When a Fe atom occupying a Si lattice site in alpha-quartz SiO2 (P3221, no. 154) (energetically preferred configuration in each charge state) is calculated with r2SCAN (remark: the supercell may bias an open shell's anisotropy; not checked against measurements), the dΔE_f/dε for (001) in-plane biaxial strain (positive in tension), q = -1, εF = 0 at the VBM is -65 meV/%, the strain derivative of the defect formation energy for uniaxial stress along [100] (tensile strain positive), charge state -1, EF at the VBM, minimum over defect orientations is -39 meV/% and the formation energy change per unit tensile strain under [100] uniaxial stress, highest value over orientations, q = -1, EF at the valence band maximum is -3 meV/%.

We ran DD-r2SCAN on the Ru interstitial in sapphire (Al2O3) (energetically preferred configuration in each charge state) (remark: the supercell may bias an open shell's anisotropy; not checked against measurements) and found that its dΔE_f/dε for (001) in-plane biaxial strain (positive in tension), q = +3, εF = 0 at the VBM is -12 meV/% and its formation energy strain slope, uniaxial tension ∥ [100], q = +3, EF − E_VBM = 0 is -4 meV/%.

When a N atom occupying an O lattice site in monoclinic HfO2 (P21/c, no. 14) (energetically preferred configuration in each charge state) is calculated with HSE06 (remark: the supercell may bias an open shell's anisotropy; not checked against measurements), the dΔE_f/dε for (001) in-plane biaxial strain (positive in tension), q = +2, εF = 0 at the VBM is -21 meV/% and the formation energy strain slope, uniaxial tension ∥ [100], q = +2, EF − E_VBM = 0 is 16 meV/%.

We ran HSE06 on a Cd atom occupying a Si lattice site in β-Si3N4 (P63/m, no. 176) (energetically preferred configuration in each charge state) (remark: the spin is unsure; the supercell may bias an open shell's anisotropy; not checked against measurements) and found that its dE_f/dε for biaxial strain in the (001) plane, tension positive, q = 0 is -385 meV/%, its dE_f/dε for uniaxial stress ∥ [100] (ε > 0 in tension, q = 0, min. over orientations) is -200 meV/% and its strain derivative of the defect formation energy for uniaxial stress along [100] (tensile strain positive), charge state 0, maximum over defect orientations is -30 meV/%.

We ran DD-r2SCAN on an Al atom occupying a Zn lattice site adjacent to a N atom occupying an O lattice site in monoclinic InGaZnO4 (P2/m, no. 10) (no cation disorder, lowest-energy defect geometry at each charge) (remark: the supercell may bias an open shell's anisotropy; not checked against measurements) and found that its dΔE_f/dε for (001) in-plane biaxial strain (positive in tension), q = +1, εF = 0 at the VBM is 114 meV/% and its formation energy strain slope, uniaxial tension ∥ [100], q = +1, EF − E_VBM = 0 is 31 meV/%.

We ran DD-r2SCAN on Cr on Hf's site in HfZrO4 (Pc) (an ordered alloy, in its lowest form at each charge) (remark: the supercell may bias an open shell's anisotropy; not checked against measurements) and found that its dΔE_f/dε for (001) in-plane biaxial strain (positive in tension), q = -2, εF = 0 at the VBM is -11 meV/% and its formation energy strain slope, uniaxial tension ∥ [100], q = -2, EF − E_VBM = 0 is 26 meV/%.